Calculated properties

At the harmonic transition-state theory on rev-vdW-DF2 level, the reaction Ru(acac)2(CO)2* → Ru(acac)2(CO)* + CO* on Ru(0001) precovered with 5.7 NH per nm² (1.59 nm² cell, acac: acetylacetonate) (remark: this method missed its lab check on clean surfaces' barriers; may be too fast, as any rise to the separated fragments isn't counted) shows a log10 of the forward rate constant in s⁻¹ (200 °C) of 9.7, a log10 of the forward rate constant in s⁻¹ (300 °C) of 10.1 and a log10 of the forward rate constant in s⁻¹ (400 °C) of 10.4.
According to HSE06 on r2SCAN geometries, an O atom (neighbours Zn at 2.01 Å (which has 4 O), In at 2.07 Å (6 O), In at 2.16 Å (4 O); 3.63 Å from the defect) at an O vacancy holding one H (charge 0; as H on metal; the missing O was bonded to 3 In; nearest metals In at 2.3 Å, In at 2.3 Å, In at 3.0 Å, Zn at 3.2 Å and Ga at 3.2 Å) in a-InGaZnO4 (low density, 4.75 g/cc) (remark: a learned potential made the glass; this form is never the stable one in HSE06) has a net s spin on the atom (in its PAW sphere) of 0.009 electrons and a net p spin on the atom (in its PAW sphere) of 0.086 electrons.
According to harmonic transition-state theory on RPBE//rev-vdW-DF2, the reaction Ir(cod)(Cp)* → Ir(Cp)* + cod* on Ir(211) (cod: 1,5-cyclooctadiene) (remark: an adsorbate's ring lies on the surface, and has nearly left its metal; the barrier may be far too high, as the path may not begin at the reactant's lowest pose; only an estimate, as no saddle converged) has a log10 of the forward rate constant in s⁻¹ (200 °C) of -35.7, a log10 of the forward rate constant in s⁻¹ (300 °C) of -26.7 and a log10 of the forward rate constant in s⁻¹ (400 °C) of -20.4.
At the binary-encounter-Bethe (BEB) theory on G0W0 levels//ωB97X-D3(BJ) level, gaseous AlMe2(AsH3) (name: (arsine)dimethylaluminium) (remark: this method missed its lab check) shows a peak total electron-impact ionization cross section of 16.4 Å².
At the ωB97X-D3(BJ) level, the oxidative addition Rh(acac)(g) + SiHCl3(g) → RhH(SiCl3)(acac)(g) (acac: acetylacetonate) (remark: a ground state's spin is unsure; the bond is only partly broken in the product) shows a reaction entropy at 298 K and 1 bar of -189.1 J/(mol K) and a zero-point contribution to the reaction enthalpy of 5.0 kJ/mol.
At the r2SCAN meta-GGA level, AlN (P63mc) with Ge on 2.78% of the Al sites (1.3×10²¹ cm⁻³) (periodic array of neutral dopants, at the undoped r2SCAN lattice, no spin-orbit coupling) (remark: not checked against measurements) shows a calculated mean energy of the minority-spin impurity band in the gap (above the valence band edge) of 4.68 eV, a calculated bottom of the minority-spin impurity band in the gap (above the valence band edge) of 4.34 eV, a calculated top of the minority-spin impurity band in the gap (above the valence band edge) of 4.81 eV, a filling of the minority-spin impurity band in the gap of 0.0 %, a share on Ge of the minority-spin impurity band in the gap of 33 % and a share on Ge's neighbors of the minority-spin impurity band in the gap of 46 %.
According to r2SCAN meta-GGA, interstitial Sb in Si2N2O (Cmc21) (in the lowest form on its migration path) (remark: a rival form or path lies close; not checked against measurements) has a lowest principal value of the elastic dipole (positive if it expands the crystal) (charge -1, Fermi level at the valence band top) of 10.1 eV, a middle principal value of the elastic dipole (positive if it expands the crystal) (charge -1, Fermi level at the valence band top) of 13.5 eV and a highest principal value of the elastic dipole (positive if it expands the crystal) (charge -1, Fermi level at the valence band top) of 37.3 eV.
According to HSE06 hybrid DFT, interstitial O2 in a-InGaZnO with In:Ga:Zn = 1:4:1 (for EF at the CB minimum and a reservoir of O2 gas, at the edge of a void where it settles at charge 0 as triplet O2, one O having zero metal coordination and its partner attached to In at 2.50 Å) (remark: a learned potential made the glass; not checked against measurements, and a related check on crystals missed; without dispersion; one site in one model) has a formation energy (charge 0) of 1.47 eV, a formation energy (charge -1) of 0.46 eV and a formation energy (charge -2) of -0.34 eV.
According to rev-vdW-DF2//r2SCAN+rVV10, the removal of one surface atom as Ni(g) on (010)-oriented NiSi (Pnma axes, b shortest) with 10.6 nitrogen atoms per square nanometer adsorbed on its previously bare surface (surface unit cell of 1.13 nm²) (remark: not checked against measurements; a rebuilt layer, which a real surface needn't reach; an upper bound; the starting surface has a lower form) has a removal energy (at the easiest site found, with any ligands taken from the surface) of 5.37 eV.
According to r2SCAN+rVV10, a freestanding (101)-oriented tetragonal HfO2 (P42/nmc) thin film with a thickness of 5 cation layers (Miller indices referred to a 3.6 × 3.6 × 5.2 Å cell, 6 H2O adsorbed per 45 Å² surface cell on each side) (remark: not checked against measurements; the bare film is only metastable; some molecules are loosely bound and turn easily; sensitive to the arrangement of H) has a change in ionisation energy from the bare film (from the bulk band edge, mean of both faces) of -2.04 eV.
At the r2SCAN ΔSCF on r2SCAN+rVV10 geometries level, a C atom (bonded to 3 H and C; one of 4 alike) of intact adsorbed Hf(NEtMe)4 on clean β-Si3N4(0001) surface (adsorbed at an areal density of 0.67/nm²) (remark: its lab check passed, but had no case like this; the surface is metastable, as it has a lower form; partly dissociated, with a bond stretched by over 18%) shows a core-level C 1s binding energy (from the vacuum level of the adsorbate-free surface, calibrated to one measured line) of 290.44 eV.
At the r2SCAN+rVV10 level, a single Os adatom on monolayer 1T-HfS2 shows a distance to the nearest S atom (at the easiest hop's saddle) of 2.27 Å, a height above the clean surface's outermost atom (at the easiest hop's saddle) of 0.14 Å, a Bader charge (at the easiest hop's saddle) of -0.01 e and a magnitude of its Hirshfeld spin moment (at the easiest hop's saddle) of 0.00 μB.
At the rev-vdW-DF2 level, a single Ti adatom on a bare wurtzite ZnO (10-10) slab (remark: the same calculation in r2SCAN+rVV10 missed its lab check on metal adatoms; a lower site may have been missed; the adatom is metastable, as it's lower once it enters or rearranges the surface) shows an adsorption energy from the free atom (negative if bound) of -4.940 eV.
At the r2SCAN meta-GGA level, an O atom (bonded to 3 In and 1 Zn; 3.02 Å from the defect) at an O vacancy (charge 0; the missing O was bonded to 1 In and 3 Zn; nearest metals Zn at 1.5 Å, In at 1.9 Å, Zn at 2.3 Å, Zn at 2.5 Å and Zn at 3.7 Å) in amorphous multicomponent oxide with In, Ga and Zn cations in a mole ratio of 2:1:2 (remark: such values missed their lab check; a learned potential made the glass) shows a quadrupole coupling C_Q of ¹⁷O of 1.12 MHz and a field-gradient asymmetry η of 0.48.
According to HSE06 hybrid DFT, aluminum replacing tin neighboring antimony replacing tin in tetragonal rutile SnO2 (charge +1, spin 1/2, about C1 symmetry, nucleus: O with 1 Al at 2.12 Å and 2 Sn at 2.22 Å, with the most spin) has an isotropic ¹⁷O hyperfine coupling a of -52.1 MHz, an axial ¹⁷O hyperfine coupling b (A∥ = a + 2b) of -130 MHz, a quadrupole coupling eQVzz/h of ¹⁷O of -13.0 MHz, a field-gradient asymmetry η of 0.03, a net spin on the atom (in its Voronoi cell) of 0.887 electrons and a net s spin on the atom (in its PAW sphere) of 0.013 electrons.
According to r2SCAN meta-GGA, interstitial chromium in Ta2C (P-3m1, No. 164) (remark: not checked against measurements) has a solution energy (against bulk Cr) of 5.45 eV.
At the r2SCAN meta-GGA level, iron replacing carbon in TiC (Fm-3m, No. 225) (remark: not checked against measurements) shows a solution energy (against bulk Fe and diamond) of 5.08 eV.
According to HSE06 hybrid DFT, calcium replacing gallium in beta-Ga2O3 (C2/m, No. 12) (charge 0, spin 1/2, on the Ga site with 6 O at a mean 2.00 Å, about C1 symmetry, nucleus: Ga with 6 O at 1.94 to 2.07 Å, 2.07 Å from the atom with the most spin) (remark: the isotropic part lacks core polarization) has a principal ⁶⁹Ga hyperfine value (smallest in size) of -43.2 MHz, a principal ⁶⁹Ga hyperfine value (middle in size) of -43.9 MHz and a principal ⁶⁹Ga hyperfine value (largest in size) of -45.1 MHz.
At the HSE06 on r2SCAN geometries level, a Zn atom (bonded to 4 O and 1 H; to 5 O without the defect; 2.23 Å from the defect) at interstitial H (charge -1; as H on metal; nearest metals Ga at 1.6 Å, Zn at 2.2 Å, Zn at 2.8 Å, Ga at 2.9 Å and Ga at 3.0 Å) in a-GaZnO (Ga:Zn = 5:1) (remark: such values missed their lab check; a learned potential made the glass; usually not the lowest form at this charge) shows a quadrupole coupling C_Q of ⁶⁷Zn of -28.1 MHz.
According to CCSD(T)//ωB97X-D3(BJ), the gas-phase formation of NbH2Cl3 and SiH3Cl from NbHCl4 and SiH4 via ligand exchange (remark: not checked against measurements) has a reaction enthalpy at 298 K of 43.7 kJ/mol.
According to r2SCAN meta-GGA, an unsupported (100) film with a thickness of 1.22 nm, made of PtAl (P2_13, No. 198) (10 atomic layers, Al/Pt termination on both surfaces, each cut 0.92 Å above the next Al/Pt layer, ordered Cl adlayer on the top surface at 4.2 atoms/nm², T = 300 K, transport along the higher-conductance in-plane <100> direction) (remark: not checked against measurements) has a ballistic conductance per width (Fermi level shifted by -0.2 eV) of 5.01 G₀/nm, a ballistic conductance per width (Fermi level shifted by -0.1 eV) of 3.44 G₀/nm, a ballistic conductance per width (Fermi level shifted by +0.1 eV) of 4.66 G₀/nm and a ballistic conductance per width (Fermi level shifted by +0.2 eV) of 4.83 G₀/nm.
At the rev-vdW-DF2 level, CH3NH2(a) → CH3(a) + NH2(a) at the Al-terminated Ni2Al3(10-11) surface (remark: not checked against measurements) shows a reaction energy (each species adsorbed separately) of -1.54 eV.
At the r2SCAN meta-GGA level, an O atom (bonded to 4 Zn at 1.97 to 2.10 Å) in amorphous multicomponent oxide with In, Ga and Zn cations in a mole ratio of 2:1:3 (pristine, quenched model 3) (remark: such values missed their lab check; a learned potential made the glass) shows a quadrupole coupling C_Q of ¹⁷O of 2.50 MHz and a field-gradient asymmetry η of 0.72.
According to DD-PBE0 + transition-state theory with r2SCAN prefactors, interstitial H in amorphous In-Hf-Zn oxide (In:Hf:Zn = 3:1:2) (145-atom sample no. 5) (remark: a learned potential made the glass; the activation energy is too high, to judge by measurements on In-Ga-Zn oxides) has a log10 of the defect's diffusivity in cm²/s (charge +1, at 100 °C) of -18.5, a log10 of the defect's diffusivity in cm²/s (charge +1, at 200 °C) of -15.0, a log10 of the defect's diffusivity in cm²/s (charge +1, at 300 °C) of -12.7 and a log10 of the defect's diffusivity in cm²/s (charge +1, at 400 °C) of -11.1.